1. Fe7 Ni2 in P-31m: MACE-MPA-0 (machine-learned potential) mean atomic volume 11.7 Å³/atom
2. Pb1 Te7 Zn6 in R3m: N12-SX calculated VBM–CBM gap 1.18 eV
3. Rh3Ag2Cu2 in I4mm: optB88-vdW formation energy per atom 0.12 eV per atom
4. N8 Ti3 Y5 in R-3m, -0.8% uniaxial strain along [1-100]: DFT (PBEsol) DOS near EF (about ±0.4 eV) 0.265 states/eV per atom, energy difference ΔE with respect to the unstrained lattice 0.837 meV per atom, σ_uniaxial (tensile > 0) -2.788 GPa
5. B1 Pd2 Rh4 Sc2 in I4/mmm: r2SCAN+SOC mean atomic volume 14.3 Å³/atom
6. Al6N3PAs2 in P3m1: PET-OMAD-S (machine-learned potential) stiffness matrix element C44 35.29 GPa, Poisson's ratio (Voigt–Reuss–Hill average) 0.347, aggregate compressional wave velocity VP 6.656 km s⁻¹, S-wave velocity of the polycrystalline material 3.223 km s⁻¹, θD from elastic constants 432.1 K
7. In3 N7 Sc4 in I4/mmm, -1% biaxial strain in the (001) plane: DFT (PBEsol) mean atomic volume 11.7 Å³/atom
8. As1 Cd1 Eu2 Sb1 in Cmc21: PET-OMat-S (machine-learned potential) softest optical mode frequency at q = 0 (negative if unstable) 39.71 cm-1
9. Au3Cu in Pm-3m, -1% biaxial strain in the (111) plane: TM (remark: doubtful) DOS near EF (about ±0.2 eV) 0.310 states/eV per atom, avg. Fermi velocity vF 8.733 10⁵ m/s
10. Bi1 Sn3 in I-42d: rMS-RPBEl mean atomic volume 29.0 Å³/atom
11. Co1 Ge2 Ir1 Ta2 in Pmc21, +2.4% biaxial strain in the (100) plane: MACE-MPA-0 (machine-learned potential) mean atomic volume 15.0 Å³/atom
12. K1 O3 Ta1 in Pm-3m: GLLB-SC calculated VBM–CBM gap 4.46 eV; vs expt.: band gap = 3.5 eV (perovskite)
13. W2ZnC in R-3m: PET-OMAD-S (machine-learned potential) formation energy per atom 0.15 eV per atom
14. Ag2 F5 O1 P1 in Imm2, on the lattice of Ag2AsOF5: DFT (PBEsol) (remark: doubtful) harmonic mean of the directional hole effective masses 6.211 mₑ
15. BaNbP2 in R-3m: DFT (PBEsol) bulk elastic modulus 90 GPa
16. V12GeAs3 in Fm-3: DFT (PBEsol) formation energy per atom -0.48 eV per atom
17. La3 Ru1 Si1 in Pm-3m: vdW-DF-cx mean atomic volume 30.5 Å³/atom
18. Cr1 H3 in Pm-3m: rMS-RPBEl DOS near EF (about ±0.2 eV) 0.182 states/eV per atom, avg. Fermi velocity vF 5.079 10⁵ m/s, spin polarisation in the vicinity of the Fermi level -37.76 %, largest local magnetic moment (spin contribution) 2.705 Bohr magnetons
19. Bi2 Ca1 S4 in R-3m: HSE06+D3(BJ) calculated VBM–CBM gap 1.74 eV
20. Fe7InN2 in Fm-3m: DFT (PBEsol) formation energy per atom -0.10 eV per atom
21. Mg2 O6 Sc1 W1 in R3, R3 order with 75% unlike pairs: SOGGA (remark: doubtful: it includes the strain energy of another functional's geometry) relative energy taking the R3 atomic ordering with 100% unlike-species pairs as zero 3.622 meV per atom
22. Li5NBr2 in Immm: DFT (r2SCAN) CBM effective mass 0.38 mₑ
23. Ag3 Cu2 Sn1 in Cmmm: DFT (PBEsol) bulk elastic modulus 118 GPa
24. Fe6 Ga1 Ge1 in P4/mmm, +3% biaxial strain in the (001) plane, other dimensions held: rSCAN net spin moment 1.92 μ_B/atom